Computed values

DFT-LDA predicts that a sheet of CuLiBr₂ has a theoretical smallest valence-to-conduction band gap at the same k-point of 2.485 eV.
DFT (PBE) gives TiSiO₄ (No. 65) (+0.5% isotropic strain within the (010) plane) a theoretical smallest valence-to-conduction band gap at the same k-point of 1.107 eV.